crystal; space group; case; method; result
ScBN₂; No. 156; lattice parameters set to InBN₂ values; vdW-DF; hole mass (harmonic mean over directions) 1.186 m_e
L11 NiCu; R-3m; at 4 GPa; rev-vdW-DF2; "density of states at the Fermi level 0.744 states/eV per atom; mean Fermi velocity 4.022 10⁵ m/s"
ordered Ba₀.₅Sr₀.₅Hf₀.₅Zr₀.₅O₃; No. 216; -; PBEsol; calculated band gap 3.45 eV
ordered CdS₀.₄Se₀.₂Te₀.₄; No. 160; uniaxial strain ε = -1.5% along [0001]; r2SCAN; lowest optical phonon at the zone centre (negative if imaginary) 20.71 cm⁻¹